DFT results

A surface Rh atom (bonded to 9 Rh, and to O of the adsorbate; 0.1 Å above the adsorbate-free surface's top heavy atom) beside intact adsorbed SiMe3(OH) on adsorbate-free Rh(111) (coverage 1.01 per nm²) was studied in r2SCAN+rVV10, where its Rh-Rh bond length (min) equals 2.69 Å, its d_max(Rh–Rh) equals 2.71 Å and its interatomic distance of the Rh-O bond (substrate to adsorbate) equals 2.21 Å.
Within PBE0-D3(BJ) on r2SCAN+rVV10 geometries, the reaction Ge-Se + HF → Ge-F + H-Se of one molecule with one Ge-Se bond in GeSe (amorphous) (mean over 3 typical bonds) (remark: barely checked against measurements; a learned potential made the glass; probably about 0.2 eV too low, to judge by coupled cluster on molecules; many such bonds gave no path; at some sites the attacked bond doesn't fully break) is found to have a relative TS energy ΔETS (w.r.t. the gas-phase reactant and guest-free glass) of 1.29 eV and a reaction barrier measured from the molecule's most stable state beside the bond of 1.37 eV.
Within one-shot HSE06 on r2SCAN+rVV10 orbitals and geometries, a free-standing (101) slab of tetragonal (P42/nmc) Hf0.5Zr0.5O2 with 6 cation layers (indexed on a 3.6 × 3.6 × 5.2 Å cell, Hf and Zr in alternate planes, bare, doped with 1 Ba for Hf and 1 O vacancy per 45 Å² cell, dopants in the middle layers) (remark: not checked against measurements; includes the doped film's leaving its phase) is found to have a solution energy per barium atom from rock-salt BaO, releasing monoclinic HfO2 of -0.226 eV per Ba.
Within RPBE//rev-vdW-DF2, CH3F(ads) → CH3(ads) + F(ads) on NiSi(010) (Ni/Si termination, b < a < c) (remark: not checked against measurements) is found to have a surface reaction energy ΔE, each adsorbate in its own cell of -2.46 eV.
Within r2SCAN, a Ga atom (with a share of the trapped electrons; neighbours O at 1.87, 1.88 and 1.98 Å; nearest metal In at 2.64 Å; 1.83 Å from the defect) at an O vacancy (charge 0; the missing O was bonded to 2 In, 1 Ga and 1 Zn; nearest metals In at 1.7 Å, Ga at 1.8 Å, In at 2.7 Å, Zn at 2.7 Å and Ga at 3.6 Å) in a-In–Ga–Zn–O with cation ratio In:Ga:Zn = 3:1:2 (remark: not checked against measurements; a learned potential made the glass; with the core hole its sign may differ) is found to have an initial-state Ga 1s core-level shift (CLS) from the mean Ga binding energy in the defect-free film of -0.01 eV and a Ga 1s binding energy shift without final-state effects, relative to the same atom in the absence of the defect of 0.00 eV.
An O atom (bonded to 3 Ga; 2.60 Å from the defect) at interstitial H (charge +1; as a hydroxyl; nearest metals Ga at 2.5 Å, Ga at 2.6 Å, Ga at 2.6 Å, Ga at 3.1 Å and Ga at 3.2 Å) in a-In–Ga–Zn–O with cation ratio In:Ga:Zn = 1:4:1 was studied in HSE06 on r2SCAN geometries (remark: such values missed their lab check; a learned potential made the glass), where its ¹⁷O QCC (C_Q) equals 6.54 MHz.
Within PBEsol ΔSCF on r2SCAN+rVV10 geometries, a surface In atom (bonded to 3 As, and to O of the adsorbate; 0.5 Å below the adsorbate-free surface's top heavy atom) beside intact adsorbed O2 on clean (110) surface of In0.5Ga0.5As (coverage 0.69 per nm²) (remark: its lab check passed, but had no case like this; the alloy is an ordered stand-in; a bond of the surface opens) is found to have an In 3d5/2 relative binding energy (substrate line set to zero) of 0.23 eV.
CHNH_ads → HCN_ads + H_ads on aluminum-terminated Ni2Al3(10-11) was studied in r2SCAN+rVV10//rev-vdW-DF2 (remark: not checked against measurements), where its surface reaction energy ΔE, each adsorbate in its own cell equals 0.25 eV.